Computed values

gas-phase dissociative electron attachment e⁻ + GeF4(PMe3) → GeF3(PMe3) + F⁻ by B2GP-PLYP-D3(BJ)//ωB97X-D3(BJ) (remark: not checked against measurements) -> thermochemical reaction threshold ΔE(0 K) 1.88 eV
gas-phase dissociative ionization e⁻ + MoEt → Mo + C2H5⁺ + 2 e⁻ by ωB97M-V//ωB97X-D3(BJ) (remark: not checked against measurements) -> thermochemical reaction threshold ΔE(0 K) 9.82 eV
SiHBr + I⁻ channel of DEA to gaseous SiHBrI by CCSD(T)//ωB97X-D3(BJ) (remark: not checked against measurements) -> thermochemical reaction threshold ΔE(0 K) -1.14 eV
gas-phase ion-pair formation e⁻ + FeCp(SiH3)(CO) → Fe(SiH3)(CO)⁺ + Cp⁻ + e⁻ by PBE0-D3(BJ)//ωB97X-D3(BJ) (remark: not checked against measurements; a ground state's spin is unsure) -> thermochemical reaction threshold ΔE(0 K) 9.03 eV
the gas-phase dissociative electron attachment e⁻ + HtBu-amd → (CH3)2CNHC(CH3)NC(CH3)3 + CH3⁻, parent molecule: N,N'-di-tert-butylacetamidine by B2GP-PLYP-D3(BJ)//ωB97X-D3(BJ) (remark: not checked against measurements) -> thermochemical reaction threshold ΔE(0 K) 3.47 eV
the gas-phase dissociative ionization e⁻ + NbBr → Nb + Br⁺ + 2 e⁻ by PBE0-D3(BJ)//ωB97X-D3(BJ) (remark: not checked against measurements; includes a large, rough spin-orbit shift) -> thermochemical reaction threshold ΔE(0 K) 15.61 eV
gas-phase dissociative ionization e⁻ + nHexNH2 → CH3CH2CH2CH2CH2⁺ (rearranged) + CH2NH2 + 2 e⁻, parent molecule: hexylamine by r2SCAN-D4//ωB97X-D3(BJ) -> thermochemical reaction threshold ΔE(0 K) 10.02 eV
gas-phase ion-pair formation e⁻ + SiH2(NMe2) → SiH(NMe2)⁺ + H⁻ + e⁻ by PBE0-D3(BJ)//ωB97X-D3(BJ) (remark: not checked against measurements) -> thermochemical reaction threshold ΔE(0 K) 9.56 eV
the gas-phase dissociative ionization e⁻ + CuCp(SMe2) → CuCp⁺ + Me2S + 2 e⁻ by r2SCAN-D4//ωB97X-D3(BJ) (remark: not checked against measurements) -> thermochemical reaction threshold ΔE(0 K) 9.31 eV
electron-impact ion-pair formation from gas-phase SnCl₃(NH₂) giving SnCl₂(NH₂)⁺ and Cl⁻ by ωB97M-V//ωB97X-D3(BJ) (remark: not checked against measurements) -> thermochemical reaction threshold ΔE(0 K) 8.02 eV
dissociative ionization of gas-phase CS₂ by electron impact to give CS⁺ + S + 2e⁻ by PBE0-D3(BJ)//ωB97X-D3(BJ) (remark: not checked against measurements) -> thermochemical reaction threshold ΔE(0 K) 16.22 eV
gas-phase ion-pair formation e⁻ + SiH2(OiPr) → SiH(OiPr)⁺ + H⁻ + e⁻ by ωB97M-V//ωB97X-D3(BJ) (remark: not checked against measurements) -> thermochemical reaction threshold ΔE(0 K) 9.61 eV